Within r2SCAN+rVV10, the band of the bend of CH bonded to C and Si (the 2nd highest in wavenumber of 3 such; one mode per cell) at the reacting site after the step C2H2(g) → C2H2* (at the two atoms of one dimer (bare Si and bare Si)) on otherwise H-covered Si(001)-2×1 (2.4 nm² cell) (remark: the product may have lower forms) is found to have a harmonic normal-mode frequency of 1056 cm^-1 and an ω_harm (D in place of H) of 756 cm^-1.
Within rev-vdW-DF2, the band of the Si-O stretch of O bonded to Hf and Si (the lower in wavenumber of 2 such; one mode per cell) at the reacting site after the step O-H* + O-Hf(C5H5)(NMe2)2* → (O)2Hf(C5H5)(NMe2)* + HNMe2 (earlier: HfCp(NMe2)3 binds at O-H and loses NMe2 as HNMe2) on amorphous SiO₂ surface with 4.1 OH groups per nm² (1.5 nm² cell) (remark: such values missed their lab check in r2SCAN+rVV10; one small patch, and a learned potential made the glass; the product may have lower forms) is found to have a harmonic normal-mode frequency of 895 cm^-1.